Compound; Case; Functional; Remark; log10(r/s⁻¹) per free site from the gas at 1 Torr and 100 °C; log10(r/s⁻¹) per free site from the gas at 1 Torr and 200 °C; log10(r/s⁻¹) per free site from the gas at 1 Torr and 300 °C; log10(r/s⁻¹) per free site from the gas at 1 Torr and 400 °C; log10(k_f/s⁻¹) at 100 °C starting from the adsorbed pre-reaction complex; log10(k_f/s⁻¹) at 200 °C starting from the adsorbed pre-reaction complex
α-cristobalite SiO2(101) at a hydroxyl coverage of 4.9 nm⁻² (one OH per silanol Si); "reaction O-Ge(OEt)3* + H2O → O-Ge(OH)(OEt)2* + EtOH (co-reactant's ligand exchange; following O-H* + Ge(OEt)4 → O-Ge(OEt)3* + EtOH; the grafted Ge is bonded to one O of the surface), cell area 1.63 nm²"; transition-state theory on HSE06-D3(BJ)//r2SCAN+rVV10 with a CCSD(T) cluster correction; "r2SCAN+rVV10 missed its lab check on barriers; a higher saddle may lie on the way"; -4.9; -3.7; -3.0; -2.5; -2.7; 0.3